- Co4HfAl3 (space group Im-3m): LDA electronic DOS in a window of about ±0.2 eV centered on the Fermi energy 0.573 states/eV per atom, highest spin moment of any atom 0.000 μ_B
- Ca3SbN (space group Pm-3m, #221): HSE06@PBE calculated band-gap energy 1.33 eV
- Sc4AlN5 (space group R-3m), -1.2% biaxial strain in the (0001) plane: PET-OMAD-S (machine-learned potential) strain energy 4.837 meV per atom, average in-plane stress (σxx + σyy)/2 (tensile > 0) -6.227 GPa
- GeSiO4 (space group Cmmm, #65), [100] axis strained uniaxially by +1%: GW (G0W0 from PBE) calculated band-gap energy 4.98 eV
- tin bromide (SnBr2), two-dimensional structure: PBEsol ⟨dNN⟩ 2.978 Å, geometric thickness (center to center of the outermost atoms) 3.333 Å, lattice parameter a 4.274 Å, mean bond length between the Sn site and its 6 nearest neighbours 2.978 Å
- Mg2SnSiO6 (space group R3, #146), [0001] axis strained uniaxially by +2.4%: r2SCAN volume 10.1 Å³/atom
- intermetallic HfNi2 (space group Fd-3m, #227), cell parameters taken from HfZn2: vdW-DF-cx net magnetization 0.00 Bohr magnetons per atom
- PbHgS2 (space group R3m): r2SCAN+rVV10 electron effective mass 0.26 mₑ
- PbSi2N4 (space group I-42d, #122): MACE-MPA-0 (machine-learned potential) lowest zone-center optical phonon frequency (negative if imaginary) 80.34 1/cm
- Mg2Zn3O5 (space group Cm), +3% shear strain between [010] and [001]: PBEsol electron effective mass 0.24 mₑ
- calcium aluminum niobium oxide (Ca2AlNbO6) (space group P4/mmm, #123): PBE stiffness matrix element C33 284.6 GPa, stiffness matrix element C44 79.51 GPa
- intermetallic Hf2VNi7 (space group P-1, #2): PBE highest spin moment of any atom 0.000 μ_B